Computed values

AlB3N4, sheet by HSE06 hybrid DFT => conduction band minimum below the vacuum level 1.2 eV
SiSn(100) surface in Imm2, orthorhombic, 8.4 Å film, hydrogen-capped by SCAN => conduction band minimum below the vacuum level 3.4 eV
AlGa7S4Se2Te2, 2D sheet by RPBE (remark: doubtful) => conduction band minimum below the vacuum level 3.5 eV
TiSSe in P63mc, sheet, 4 layers by DFT (PBEsol) (remark: doubtful) => conduction band minimum below the vacuum level 5.9 eV
BiBr6Sb in C2, monoclinic, 2D sheet, 2 layers by revPBE+D3(BJ) => conduction band minimum below the vacuum level 4.1 eV
AsIn2P(11-20) surface in P3m1, trigonal, 4.2 Å film by DFT (PBEsol) => conduction band minimum below the vacuum level 3.6 eV
MoS6Se2W3 in Cm, monoclinic, 2D sheet, 2 layers by PBE+D3(BJ) (remark: doubtful) => conduction band minimum below the vacuum level 4.3 eV
rutile O2Ti(001) surface, 5.9 Å film by DFT (PBEsol) => conduction band minimum below the vacuum level 4.2 eV [experimental value: O2Ti (rutile, P42/mnm): electron affinity 4 eV]
Bi2Sb2Se3Te3 in Cm, monoclinic, 2D sheet, 1 layer by HSE06@PBE (remark: doubtful) => conduction band minimum below the vacuum level 4.5 eV
MgZn3O4 in Cm, (010) surface, 4.9 Å film by HSE06@PBE => conduction band minimum below the vacuum level 3.6 eV
HgZnSeTe in R3m, (11-20) surface, 4.3 Å film by DFT (PBEsol) => conduction band minimum below the vacuum level 3.8 eV
AlAs(110) surface, 6.0 Å film by DFT (PBEsol) => conduction band minimum below the vacuum level 5.1 eV [experimental value: AlAs (F-43m): electron affinity 3.5 eV (approximate value)]